Calculated properties

Ba2Pt6GaGe (space group R-3m), neutral Ga-on-Pt antisite, 30-atom cell
functional: DFT (r2SCAN)
density of states within about 0.4 eV of the Fermi level: 0.381 states/eV per atom

Ag2ZnAsS4 (space group I-4)
functional: DFT-LDA
density of states within about 0.4 eV of the Fermi level: 0.303 states/eV per atom

Al₂Cu₃Ag₂ (space group P3m1), substitutional Pd impurity at the Ag site (next to 9 Ag and 3 Al), dopant: Pd, 6.25%
functional: DFT (r2SCAN)
remark: doubtful: differences from other cells or methods may come from unequal k-meshes, smearings or other settings
density of states within about 0.4 eV of the Fermi level: 0.244 states/eV per atom

ScLa₂ (space group Immm)
functional: LAK
density of states within about 0.4 eV of the Fermi level: 1.458 states/eV per atom

Ni₅HfSc₄ (space group P4/mmm)
functional: DFT (PBEsol)
density of states within about 0.4 eV of the Fermi level: 0.748 states/eV per atom

pentavanadium octasulfide (space group C2/m), substitutional Ga impurity at the S site (site 2 of 3), 1 out of 16
functional: DFT (PBEsol)
remark: doubtful: it relaxed to a cell whose proportions differ from the given one's by over 8%
density of states within about 0.4 eV of the Fermi level: 0.629 states/eV per atom
spin polarisation near the Fermi level: 12.78 %
net spin moment of the cell: 2.436 μB
largest spin moment on one atom: 1.289 μB

TaCa₅N₄F₂ (space group Amm2), neutral N self-interstitial, supercell of 36 atoms
functional: DFT (PBEsol)
density of states within about 0.4 eV of the Fermi level: 0.002 states/eV per atom

Cu₃Pt (space group Pm-3m), substitutional Co impurity at the Pt site, 1 out of 8
functional: DFT (r2SCAN)
density of states within about 0.4 eV of the Fermi level: 0.427 states/eV per atom
spin polarisation near the Fermi level: -9.54 %
largest spin moment on one atom: 1.936 μB